Simulation summary

* trigonal GaInAsSb [P3m1]: DFT-PBEsol bulk modulus B 53 GPa
* trigonal ordered Sc₀.₂₅Al₀.₇₅N [P3m1], at a pressure of 16 GPa: PET-OMAD-S (machine-learned potential) cell volume per atom 11 Å³ per atom